Computed values

## CH3OH(a) → CH2OH(a) + H(a) on Ti5Si3(0001)-Si/Ti
rev-vdW-DF2 results
remark: the program warned about an electronic state
stretched C-H bond length in the TS geometry (bond breaking): 1.46 angstrom
magnitude of the TS imaginary frequency with the slab atoms held fixed: 925 cm⁻¹
transition-state net Bader charge of the adsorbate: -0.46 e
ZPE correction to E_a,fwd: -0.17 eV

## gaseous Mg(NCO)2, name: bis(isocyanato)magnesium
r²SCAN-D4//ωB97X-D3(BJ) results
remark: not checked against measurements; this method's vertical and adiabatic electronic energies are in an impossible order, so at least one is poor
ionization energy without geometry relaxation: 9.78 eV
adiabatic ionization energy: 9.86 eV

## monoclinic HfO2 [P21/c], Mn on Hf's site, charge -2, 5 unpaired electrons, no free-carrier scattering, averaged over directions
r²SCAN + T-matrix and Boltzmann transport results
remark: this method missed its lab check on dopants that give free carriers; the defect's scattering is probably a little low; leaves out scattering by the defect's spin or reorientation; the host's anharmonic force constants fit less well than usual
300 K lattice thermal conductivity at a defect density of 1E17 cm-3: 13.0 W/m·K
κ_L at 300 K with 1 × 10¹⁸ defects/cm³: 13.0 W/m·K
phononic thermal conductivity at 300 K with 1 × 10¹⁹ defects per cubic centimetre: 12.8 W/m·K
lattice heat conductivity for 1 × 10²⁰ defects per cubic centimetre at 300 K: 11.4 W/m·K
phononic thermal conductivity at 300 K with 1 × 10²¹ defects per cubic centimetre: 6.73 W/m·K

## CdTe:Cl (F-43m, N_Cl = 9.0×10²⁰ cm⁻³, 6.25% of Te sites), periodic array of neutral dopants, at the undoped r2SCAN+rVV10 lattice, no spin-orbit coupling
TASK on r²SCAN geometries results
remark: the same calculation in HSE06 missed its lab check; the Fermi level is uncertain; the sampled k-points may miss some valleys
Fermi level with the valence band maximum set to zero: 2.837 eV
shift of the absorption edge to higher energy: 0.977 eV

## GaAl3P4 [P-43m], Ru on Al's site, an ordered alloy
HSE06 results
minimum Ru–P interatomic distance in charge state +1: 2.27 angstrom
off-center displacement of Ru (charge state +1): 0.02 angstrom
minimum Ru–P interatomic distance in charge state 0: 2.29 angstrom
off-center displacement of Ru (charge state 0): 0.09 angstrom
minimum Ru–P interatomic distance in charge state -2: 2.34 angstrom
off-center displacement of Ru (charge state -2): 0.00 angstrom

## amorphous oxide of In and Zn in the atomic ratio 1:1, O atom (bonded to 4 Zn; 3.46 Å from the defect) at interstitial H (charge -1; as a hydroxyl; nearest metals Zn at 2.4 Å, Zn at 2.5 Å, Zn at 2.8 Å, Zn at 2.8 Å and Zn at 2.8 Å)
LAK on r²SCAN geometries results
remark: such values missed their lab check; a learned potential made the glass; it may ionize in a larger cell; metals trap two of the electrons, and in HSE06 such forms are almost never as stable as charge +1
¹⁷O NMR quadrupolar coupling parameter C_Q: 2.04 MHz

## non-crystalline In–Ga–Zn oxide with [In]:[Ga]:[Zn] = 1:3:6, O atom (neighbours Zn at 1.97 Å (which has 4 O), Zn at 1.97 Å (4 O), In at 2.20 Å (6 O), In at 2.37 Å (6 O)), defect-free, quenched sample 6, 1 eV broadening, energy scale calibrated to ZnO's measured peak
r²SCAN with half a core hole results
remark: not checked against measurements; a learned potential made the glass
σ_peak (O K-edge absorption, 1st of 2 peaks): 1.21 Mb
X-ray absorption cross-section σ at the 2nd of 2 O K-edge peaks: 0.99 Mb

## hydroxylated MgO(111) surface with 13.1 bridging OH groups per nm², O atom (bonded to Mo; accepting an H bond from O; one of 2 alike) of intact adsorbed MoO2Cl2, coverage 1.09 per nm²
r²SCAN on r²SCAN+rVV10 geometries results
remark: a bond of the surface opens; less sure, as electrons probably drifted into a level that the hole pulls down
QTAIM charge of O in the presence of the core hole, including the hole's charge: -0.55 e
adsorbate Bader electron gain in the core-hole state (overstates charge transfer): 0.26

## Si [Fd-3m], interstitial S at the perfect 60° dislocation, Burgers vector 1/2⟨110⟩, line along ⟨110⟩, glide plane (111), core structure: glide set, with a 5/7 ring and its core atoms paired along the line, one defect per 15.4 Å of line
r²SCAN results
remark: this method missed its lab check; the clean dislocation would itself be charged
defect–dislocation binding energy for q = 0, positive for attraction: 2.73 eV

## gaseous Sn(SiCl3)Cl3, name: trichloro(trichlorosilyl)tin
binary-encounter-Bethe (BEB) theory on G0W0 levels//ωB97X-D3(BJ) results
remark: not checked against measurements
electron-impact ionisation rate coefficient for Maxwellian electrons at kT = 2 eV: 4e-16 m³/s
electron-impact ionisation rate coefficient for Maxwellian electrons at kT = 3 eV: 4.2e-15 m³/s
electron-impact ionisation rate coefficient for Maxwellian electrons at kT = 5 eV: 3.2e-14 m³/s
electron-impact ionisation rate coefficient for Maxwellian electrons at kT = 10 eV: 1.8e-13 m³/s

## Bi at the Σ13 (431)[-111] symmetric tilt grain boundary in fcc Cu, one solute atom per 0.98 nm²
PBEsol results
remark: the same calculation in r2SCAN missed its lab check
lowest segregation energy, referenced to a substitutional site in bulk Cu (negative values favour segregation): -1.50 eV

## pristine Ta(110), ordered monolayer of the thiol C11H22S (R-SH → RS* + ½ H2, R = undec-10-enyl), 4.35 molecules per nm², 1 per cell
rev-vdW-DF2 results
remark: not checked against measurements
average reaction energy per adsorbate (uncoated surface and gas as reference, negative = favourable): -3.59 eV
monolayer formation energy per unit area from the uncoated surface and the gas (negative if favourable): -15.6 eV/nm²
work function of the bare surface: 4.98 eV